Simulation summary

Crystal, Symmetry, Case, Method, Result
PdCuSi2, P4/mmm, -, AM05, density of states within about 0.2 eV of the Fermi energy 0.381 states/eV per atom
HfSe, P-6m2, same cell size and shape as TiSe, DFT-PBEsol, density of states within about 0.2 eV of the Fermi energy 0.083 states/eV per atom
Ta2FeCoNi4, Cmmm, -, DFT (LDA), density of states within about 0.2 eV of the Fermi energy 0.996 states/eV per atom; spin polarisation of the electronic states near the Fermi level -52.22 %; highest spin moment of any atom 1.341 μ_B
LaRu2Ga2C, P4/mmm, -, DFT (LDA), density of states within about 0.2 eV of the Fermi energy 0.563 states/eV per atom
MgLa3N, Pm-3m, on the lattice of MgY3N, DFT-PBEsol, density of states within about 0.2 eV of the Fermi energy 0.756 states/eV per atom
MgZrAuZn, F-43m, -, PBEsol+SOC, density of states within about 0.2 eV of the Fermi energy 0.397 states/eV per atom; average v_F 5.662 10⁵ m/s; Voigt–Reuss–Hill shear modulus 44.33 GPa; E_VRH 117.6 GPa; elastic stiffness coefficient c11 144.7 GPa; elastic stiffness coefficient c12 97.35 GPa
ZrTa₂, Fd-3m, -, rMS-RPBEl, density of states within about 0.2 eV of the Fermi energy 2.067 states/eV per atom
Zr₂MoPd, P4/mmm, same cell size and shape as Ta₂MoPd, DFT-r2SCAN, density of states within about 0.2 eV of the Fermi energy 0.545 states/eV per atom; average v_F 3.860 10⁵ m/s; free-carrier plasma energy averaged over all directions 4.461 eV; unscreened plasma energy in the basal plane 4.422 eV; Drude plasma frequency for light polarized along c 4.539 eV; orientation-averaged ρλ product 13.38 10⁻¹⁶ Ω m²
Ti2SiO, R3m, -, DFT-r2SCAN, density of states within about 0.2 eV of the Fermi energy 0.635 states/eV per atom; average v_F 2.530 10⁵ m/s
Ta5V2, R-3m, -, WC, density of states within about 0.2 eV of the Fermi energy 1.494 states/eV per atom
MoSiC2, P3m1, -, DFT-HSE06, density of states within about 0.2 eV of the Fermi energy 0.287 states/eV per atom
orthorhombic WB, -, -, r2SCAN+SOC, density of states within about 0.2 eV of the Fermi energy 0.381 states/eV per atom; average v_F 6.686 10⁵ m/s